Formula  Space group  Case  Method  Remark  Result
PbTi2SnS6  P4/mmm  -  PET-OMAD-S (machine-learned potential)  -  cell volume per atom 20.7 Å3/atom
NbTi2Si6  C222  +0.75% strain applied along the [010] axis  GGA-PBE  -  lattice parameter a 4.759 Å; unit-cell edge length b 8.285 Å; c-axis lattice parameter 6.595 Å; density 4.562 g cm⁻³; nearest-neighbor distance averaged over all atoms 2.574 Å; shortest Si–X distance (X in the first shell) 2.547 Å
MnFePtCo  Pmmm  -  GGA-PBE  -  total magnetic moment per atom 2.17 μ_B/atom
CuGaSSe  Cc  under biaxial strain of +1.5% in the (001) plane, other dimensions fixed  GGA-PBE  -  nearest-neighbor distance averaged over all atoms 2.366 Å; shortest S–X distance (X in the first shell) 2.316 Å; maximum distance from S to its first-shell neighbors 2.368 Å
TiV2NbO8  C2/m  (010) plane strained biaxially by +2.4%  GGA-PBEsol  -  density of states N(E) averaged over approximately E_F ± 0.4 eV 0.471 states/eV per atom; degree of spin polarisation around E_F 88.93 %; largest local magnetic moment (spin contribution) 1.323 Bohr magnetons
AlB5As6  P-6m2  -  SevenNet-l3i5+D3(BJ) (machine-learned potential)  -  stiffness matrix element C44 4.48 GPa; Poisson's ratio (Hill) 0.299
MoSn2  P6_222  (0001) plane strained biaxially by +1.6%  SevenNet-l3i5 (machine-learned potential)  doubtful: it relaxed to a cell whose proportions differ from the given one's by over 8%  lowest zone-center optical phonon frequency (negative if imaginary) -97.64 cm-1
AlBN2  P-6m2  at 2 GPa  PBE+D3(BJ)  doubtful  c-axis lattice parameter 6.446 Å
TiBr2  -  2D sheet, +2.4% uniaxial strain along the shortest lattice vector, other dimensions fixed  r²SCAN+rVV10  doubtful: the gap is so narrow that the bands may be inverted  CBM effective mass 1.58 m₀
CrMoO6  P4/mmm  -  PET-OMAD-S (machine-learned potential)  -  stiffness matrix element C44 69.54 GPa
Ca3La3Sn2  Pmmm  -  PET-MAD-S 1.6 (machine-learned potential)  -  lowest zone-center optical phonon frequency (negative if imaginary) 36.35 cm-1
NaNbSeS  P-6m2  -2.25% uniaxial strain along [0001]  HSE  doubtful: the step to a band edge, which was taken from another method's bands, may not hold here  theoretical energy band gap 1.12 eV